Simulation summary

Si on Hf's site in a stack of monoclinic HfO2(001) between Ti3AlC(001) electrodes, 2.9 Å from the electrode's outer plane at interface 1, at a site bonded to 6 O, 7.5×10¹³ per cm² by DFT (PBEsol) (remark: one site in one model; not checked against measurements) -> defect formation energy at the electrode's Fermi energy, with chemical potentials taken from Si and hcp Hf 2.78 eV
Hf-site Si in O-enriched W(110)/m-HfO2(010)/W(110) (+5.6 O/nm²), 2.0 Å from the electrode's outermost atomic layer at interface 1, bonded to 6 O, 9.4×10¹³ cm⁻² by DFT (PBEsol) (remark: one site in one model; includes another atom's leaving its site; includes a wider rearrangement of the stack; not checked against measurements) -> defect formation energy at the electrode's Fermi energy, with chemical potentials taken from Si and hcp Hf 2.87 eV
an O vacancy in a stack of amorphous SiO2 between TiN(001) electrodes with 1.7 more O per nm², 1.9 Å from the electrode's outer plane at interface 2, at a site bonded to 1 Si + 1 Ti, 8.6×10¹³ per cm² by DFT (r2SCAN) (remark: one site in one model; not checked against measurements) -> E^f at EF of the metal electrode, vs. O2 molecules 5.19 eV, electrode scavenging energy for this O, substituting an interior N that is pushed to or towards the interface, negative if favorable 3.31 eV, O scavenging energy with this site's O substituting at an already empty N site in the electrode (negative = energy gain) 0.50 eV, interface segregation energy of O from this site, nearer interface (negative if favourable) 0.90 eV
interstitial O in a stack of amorphous Al2O3 between Mo(110) electrodes with 6.2 more O per nm², 1.4 Å from the electrode's outer plane at interface 1, 8.9×10¹³ per cm² by LAK (remark: one site in one model; the defect moves or rebonds away from this site; not checked against measurements) -> E^f at EF of the metal electrode, vs. O2 molecules -4.66 eV
interstitial H in a TiN(111)/a-HfO2/TiN(111) stack with an excess of 5.2 O per nm², 0.9 Å from the outermost atomic plane of the electrode at interface 1, 8.6×10¹³ cm⁻² by LAK (remark: one site in one model; includes a wider rearrangement of the stack; not checked against measurements) -> E^f at EF of the metal electrode, vs. H2 molecules -0.68 eV
interstitial fluorine in a monoclinic ZrO2(010) stack between TiN(001) electrodes, enriched by 5.5 O per nm², 2.1 Å from the outermost atomic plane of the electrode at interface 1, 9.2×10¹³ cm⁻² by hybrid DFT (HSE06) (remark: one site in one model; includes a wider rearrangement of the stack; not checked against measurements) -> E^f at EF of the metal electrode, vs. F2 molecules -2.89 eV
an O vacancy in a stack of amorphous Al2O3 between W(110) electrodes with 6.2 more O per nm², 7.5 Å from the electrode's outer plane at interface 1, in the amorphous Al2O3, at a site bonded to 3 Al, 8.8×10¹³ per cm² by LAK (remark: one site in one model; includes a wider rearrangement of the stack; a lone defect's would differ; not checked against measurements) -> E^f at EF of the metal electrode, vs. O2 molecules 5.85 eV, reaction energy for O scavenging from this site by the electrode, interstitial incorporation in its interior (negative = exothermic) 6.64 eV, interface segregation energy of O from this site, nearer interface (negative if favourable) 1.55 eV
F_i defect in a W(001)–orthorhombic Hf0.5Zr0.5O2–W(001) heterostructure, 1.9 Å from the outermost atomic plane of the electrode at interface 1, 7.5×10¹³ cm⁻² by DFT (r2SCAN) (remark: one site in one model; not checked against measurements) -> E^f at EF of the metal electrode, vs. F2 molecules -4.71 eV
interstitial H in a stack of monoclinic HfO2(001) between TaC(001) electrodes, 1.9 Å from the electrode's outer plane at interface 1, 7.5×10¹³ per cm² by LAK (remark: one site in one model; not checked against measurements) -> E^f at EF of the metal electrode, vs. H2 molecules -0.29 eV
N vacancy in a stack of amorphous Ta2O5 sandwiched between TiN(001) electrodes, 4.2 angstrom beneath interface no. 1 within the electrode, bonding partners 6 Ti, 8.6×10¹³ per square centimetre by DFT (PBEsol) (remark: one site in one model; not checked against measurements) -> E^f at EF of the metal electrode, vs. N2 molecules 2.71 eV
Pt vacancy in a stack of monoclinic HfO2(010) between Pt(111) electrodes, electrode plane in contact with the oxide, interface 1, first shell of 1 O + 9 Pt, defect coverage 9.4×10¹³ cm⁻² by hybrid DFT (HSE06) (remark: one site in one model; run without spin; a hybrid's energy for a metal is a doubtful reference; not checked against measurements) -> formation energy at the electrode's Fermi level (against fcc Pt) 1.41 eV
N_O in the TiN(001)/a-Al2O3/TiN(001) stack with 5.2 excess O per nm², in the a-Al2O3 dielectric, 9.0 Å from the terminating plane of the electrode at interface 1, first shell of 3 Al, density per area 8.6×10¹³ cm⁻² by hybrid DFT (HSE06) (remark: one site in one model; not checked against measurements) -> ΔEf at the gate-electrode Fermi level, N2 and O2 molecules as references 5.04 eV
O substituting for N in a stack of amorphous SiO2 sandwiched between TaN(001) electrodes, with 4.0 nm⁻² of excess O, electrode surface layer at interface 1, local coordination 5×Ta, areal concentration 8.0×10¹³ cm⁻² by LAK (remark: one site in one model; not checked against measurements) -> ΔEf at the gate-electrode Fermi level, O2 and N2 molecules as references -1.82 eV
O vacancy in a stack of amorphous Al2O3 sandwiched between TaN(001) electrodes, in the a-Al2O3 dielectric, 5.2 Å from the terminating plane of the electrode at interface 1, first shell of 3 Al, density per area 8.0×10¹³ cm⁻² by LAK (remark: one site in one model; includes a wider rearrangement of the stack; not checked against measurements) -> E^f at EF of the metal electrode, vs. O2 molecules 5.45 eV, interface segregation energy of O from this site, nearer interface (negative if favourable) 0.05 eV
F_O in an amorphous-SiO2 stack between Mo(110) electrodes carrying 1.8×10¹⁴ additional O per cm², 3.2 Å from the electrode's outer plane at interface 1, in the amorphous SiO2, at a site bonded to 2 Mo + 1 Si, 8.9×10¹³ per cm² by DFT (r2SCAN) (remark: one site in one model; the defect moves or rebonds away from this site; includes another atom's leaving its site; includes a wider rearrangement of the stack; not checked against measurements) -> ΔEf at the gate-electrode Fermi level, F2 and O2 molecules as references -0.24 eV
Al replacing Ta in the TaN(001) / a-HfO2 / TaN(001) stack with 4.8 O atoms per nm² in excess, electrode plane in contact with the oxide, interface 1, first shell of 5 N + 1 O, defect coverage 8.0×10¹³ cm⁻² by DFT (r2SCAN) (remark: one site in one model; not checked against measurements) -> formation energy at the electrode's Fermi level (against fcc Al and bcc Ta) -0.36 eV
interstitial H in a stack of orthorhombic Hf0.5Zr0.5O2 between TiN(111) electrodes, 1.8 Å from the electrode's outer plane at interface 2, 6.3×10¹³ per cm² by LAK (remark: one site in one model; far spins add noise; not checked against measurements) -> E^f at EF of the metal electrode, vs. H2 molecules -0.68 eV
Al on N's site in a stack of amorphous HfO2 and amorphous SiO2 between TiN(001) electrodes with 1.7 more O per nm², 2.3 Å from the electrode's outer plane at interface 1 (with the amorphous HfO2), at a site bonded to 5 Ti, 8.6×10¹³ per cm² by hybrid DFT (HSE06) (remark: one site in one model; the defect moves or rebonds away from this site; includes another atom's leaving its site; includes a wider rearrangement of the stack; a hybrid's energy for a metal is a doubtful reference; not checked against measurements) -> formation energy at the electrode's Fermi level (against fcc Al and N2 molecules) 3.50 eV